Computed values

Gd2S3-type scandium sesquioxide in Pnma, no. 62
functional: DFT (r2SCAN)
magnetic moment: 0.00 μB per atom

Lu2O2Se in P-3m1
functional: hybrid DFT (HSE06)
calculated band gap: 3.03 eV